Computed values

Sn on S's site in free-standing monolayer SnS (puckered) by rev-vdW-DF2 (remark: the same atoms are lower as another defect; an unsure charge correction; such values missed their lab check) => (2+/1+) double donor level above the valence band 0.30 eV, (2+/1+) double donor level below the conduction band 1.21 eV, position of the +2/+1 defect transition level relative to E_vac -4.49 eV
zirconium oxide (space group P42/nmc), Cu interstitial by G0W0 from r2SCAN + r2SCAN relaxation energies (remark: a lower state may be missing; less sure for a partly filled d or f shell; the host's gap may be too narrow; not converged with the cell's size; not checked against measurements) => (2+/1+) double donor level above the valence band 2.30 eV
monoclinic HfO2 (space group P21/c), In on Hf's site, net spin 1 μB at charge 0 and 0 μB at charge -1 by DFT (r2SCAN) (remark: the same atoms are lower as another defect; depends on the cell's size; this method missed its lab check) => (0/1−) acceptor level above the valence band 0.09 eV, (0/1−) acceptor level below the conduction band 4.49 eV
cassiterite (stannic oxide), In substitutional on Sn adjacent to a H interstitial, global-minimum configuration found for each charge state by HSEsol (remark: not checked against measurements) => (1+/0) donor level above the valence band 0.17 eV, pressure dependence of the (+1/0) level above EV, d(ET − EV)/dP -6 meV/GPa, shift per unit pressure of the (+1/0) trap depth measured from the conduction band edge, EC − ET 60 meV/GPa
alpha-quartz silicon dioxide, Cr substitutional on Si by DD-RSH-CAM (remark: less sure for a partly filled d or f shell; the host's gap may be too wide; this method missed its lab check) => (1+/0) donor level above the valence band 2.03 eV, (1+/0) donor level below the conduction band 8.89 eV, (0/1−) acceptor level above the valence band 5.67 eV, (0/1−) acceptor level below the conduction band 5.25 eV, (1−/2−) double acceptor level above the valence band 9.29 eV, (1−/2−) double acceptor level below the conduction band 1.63 eV
2H-molybdenum ditelluride, F interstitial by hybrid DFT (HSE06) (remark: a lower state may be missing; this method missed its lab check) => (1+/1−) transition level above the valence band 0.21 eV, (1+/1−) transition level below the conduction band 1.00 eV
α-Si3N4 (space group P31c), interstitial Cr by r2SCAN with HSE06 band edges (remark: a lower state may be missing; less sure for a partly filled d or f shell; a charge may not be stable; the host's gap may be too narrow) => (1−/2−) double acceptor level above the valence band 5.50 eV, (1−/2−) double acceptor level below the conduction band 0.64 eV, (2−/3−) triple acceptor level above the valence band 5.59 eV, (2−/3−) triple acceptor level below the conduction band 0.54 eV
YAG (Y3Al5O12) (space group Ia-3d), Si on O's site by DD-RSH-CAM (remark: an unsure finite-size correction; the host's gap may be too wide) => (6+/4+) transition level above the valence band 3.48 eV, (6+/4+) transition level below the conduction band 4.61 eV
carbon (space group Fd-3m), substitutional Au, global-minimum configuration found for each charge state by DD-r2SCAN (remark: the spin is unsure) => (1+/0) donor level above the valence band 1.79 eV, pressure dependence of the (+1/0) level above EV, d(ET − EV)/dP 3 meV/GPa, shift per unit pressure of the (+1/0) trap depth measured from the conduction band edge, EC − ET 2 meV/GPa
N on O's site in amorphous In-Ga-Zn oxide (In:Ga:Zn = 5:1:3), mean over sites by DFT (r2SCAN) (remark: a learned potential made the glass; not checked against measurements, and a related check on crystals missed) => (1+/1−) transition level above the valence band 0.63 eV
Ge4Se3S (space group P-1), As substitutional on S, atomically ordered alloy by r2SCAN+rVV10 with HSE06 band edges (remark: may be too deep; only probably shallow; this method missed its lab check) => (0/1−) acceptor level above the valence band 0.05 eV, (0/1−) acceptor level below the conduction band 1.41 eV
3C-SiC (space group F-43m), Al on C's site by G0W0 from r2SCAN + r2SCAN relaxation energies (remark: not converged with the cell's size; not checked against measurements) => (0/1−) acceptor level above the valence band 1.98 eV [measured: SiC (3C, F-43m): defect level above the valence band 269 meV (for Al, acceptor)]
silicon, substitutional Ge adjacent to the vacancy, N↑ − N↓ equivalent to 0 μB at q = 0 and 1 μB at q = -1, higher-lying local minimum at q = -1 by hybrid DFT (HSE06) (remark: the spin is unsure) => (0/1−) acceptor level above the valence band 0.75 eV, (0/1−) acceptor level below the conduction band 0.39 eV
germanium, substitutional Ti by DD-RSH-CAM (remark: an unsure finite-size correction; spin-orbit coupling matters here, and is left out; less sure for a partly filled d or f shell; a charge may not be stable; this method missed its lab check) => (0/1−) acceptor level above the valence band 0.53 eV, (0/1−) acceptor level below the conduction band 0.18 eV, (1−/2−) double acceptor level above the valence band 0.71 eV, (1−/2−) double acceptor level below the conduction band 0.00 eV [measured: Ge (Fd-3m): defect level above the valence band 0.028 eV (for Ti, single acceptor, 0/-, substitutional, corrected for Poole-Frenkel effect, DLTS), defect level below the conduction band 0.228 eV (for Ti, double acceptor, -/2-, substitutional, apparent activation energy, DLTS), defect level below the conduction band 0.201 eV (for Ti, double acceptor, -/2-, substitutional, enthalpy corrected for capture barrier, DLTS)]
rhombohedral YOF (space group R-3m), Sb on Y's site by r2SCAN with HSE06 band edges (remark: the host's gap may be too narrow) => (2+/0) transition level above the valence band 2.40 eV, (2+/0) transition level below the conduction band 4.24 eV
IGZO (space group P2/m), Sn substitutional on In adjacent to the O vacancy, ordered cation arrangement, In site coordinated by 6 O (mean bond 2.19 Å), O site coordinated by 1 Ga + 3 In (mean bond 2.15 Å), magnetization 0 μB in the +3 charge state and 1 μB in the +2 charge state, metastable geometry in the +2 charge state by HISS (remark: one charge is never the lowest (negative U); the pair isn't bound at some charges; this method missed its lab check) => (3+/2+) triple donor level above the valence band 3.17 eV, (3+/2+) triple donor level below the conduction band 0.87 eV